Computed values

When ordered In0.5Al0.5N (110) (I-42d) (slab thickness = 8.3 Å) is calculated with PBEsol, the ionization potential (IP) is 5.3 eV. We ran HSE06 on Ge3N4 (I-43d) and found that its calculated widest DOS gap near the Fermi level E_F is 3.388 eV and its calculated occupied-unoccupied gap is 3.388 eV. We ran PBE+D3(BJ) on the (110) surface of zinc-blende BP (F-43m) (6.4 Å film) (remark: doubtful: it includes the strain energy of another functional's geometry) and found that its E_surf is 2.4 J m⁻². We ran PBEsol on a zinc-on-nickel substitution in H2 Mg1 Ni1 (P4/mmm) (with 25% zinc and +1% equibiaxial strain parallel to (001) in the ordered crystal's frame) and found that its lattice parameter a is 3.285 angstrom, its lattice constant c is 3.302 angstrom, its average distance from the dopant site to its 4 nearest neighbors is 1.877 angstrom and its relative change in volume per atom is 5.705 %. We ran PBEsol on rock-salt ScN (110) (slab thickness = 7.9 Å) and found that its avg. NN distance r_NN is 2.143 angstrom, its film thickness (nucleus to nucleus) is 6.137 angstrom and its shortest nearest-neighbor distance is 2.113 angstrom. We ran PET-OMat-S (machine-learned potential) on N5 Ti2 V1 Zr2 (Imm2) and found that its ΔH_f is -1.6 eV atom⁻¹. We ran PBEsol on SnPbCr2O8 (Immm) and found that its density of states N(E) averaged over approximately E_F ± 0.4 eV is 0.341 states/eV per atom, its DOS spin polarization near E_F is 99.55 %, its maximum spin magnetic moment on a single atom is 2.025 μB and its ΔH_mix relative to PbCrO4 (Cmmm) and SnCrO4 (Cmmm) is 5.394 meV/atom. We ran PBE+D3(BJ) on a 2D sheet of Se4 Sn1 V1 (P2/m) (1-layer) and found that its avg. NN distance r_NN is 2.545 angstrom, its geometric thickness (center to center of the outermost atoms) is 3.160 angstrom, its lattice parameter a is 3.501 angstrom and its lattice constant b is 6.591 angstrom.